Pt₄GeSi [#12], at a pressure of 3 GPa
functional: r2SCAN
mean density of states in a window of roughly ±0.2 eV centred on EF: 0.234 states/eV per atom

TiNiAl2 [Pmc21], +3% biaxial strain in the (100) plane, other dimensions held
functional: PBE
mean density of states in a window of roughly ±0.2 eV centred on EF: 0.848 states/eV per atom
elastic strain energy: 20.32 meV/atom
mean in-plane stress (negative in compression): 6.963 GPa